1. RbLiMg(BH4)4 in Aea2: r²SCAN zz component of the Rb electric-field-gradient tensor in its principal axis system 1.39 ×10²¹ V/m², Rb-site field-gradient asymmetry parameter 0.40, abs(CQ) for Rb 4.47 MHz, frequency of the uppermost Rb NQR line 2.29 MHz, zz component of the Li electric-field-gradient tensor in its principal axis system -0.062 ×10²¹ V/m², Li-site field-gradient asymmetry parameter 0.57
2. YMo2Ge2C in P4/mmm: r²SCAN wavelength of the reflectance dip 480 nm, reflectance at the local minimum of the reflection spectrum 44 %
3. α′-calcium borohydride: HSE calculated minimum direct band gap 6.63 eV, calculated band gap in the presence of spin-orbit coupling 6.63 eV
4. Ti4Sb in Imma: r²SCAN logarithmic volume derivative of the magnetic moment 5.90, K 113 GPa
5. BaCo2(PO4)2 in P21/c: r²SCAN+U avg. Bader charge (Ba) 1.72 e, avg. Bader charge (Co) 1.44 e, avg. Bader charge (P) 3.86 e, avg. Bader charge (O) -1.54 e
6. CaNi5 in P6/mmm: r²SCAN heat of formation -0.08 eV atom⁻¹
7. BaMnAgAs2 in I-4m2: r²SCAN heat of formation -0.73 eV atom⁻¹
8. LaAuIn2 in I4/mmm: r²SCAN shortest Au–In bond length 3.05 Å, shortest La–Au bond length 3.11 Å, shortest La–In bond length 3.39 Å